Simulation summary

Li2CdIn (F-43m) by WC => density of states within about 0.2 eV of the Fermi level 0.259 states/eV per atom, mean Fermi velocity 10.88 10⁵ m/s
tetragonal MgCaSb2 (I4/mmm) by GGA-PBEsol (remark: without LO-TO splitting) => highest zone-center phonon frequency 280 cm⁻¹
CoNi3Cu2 (P3m1), +2.4% uniaxial strain along [11-20], other dimensions held by GGA-PBEsol => theoretical band gap 0.00 eV
NaIn2LaP2 (P-3m1) by HSE => density of states within about 0.2 eV of the Fermi level 0.515 states/eV per atom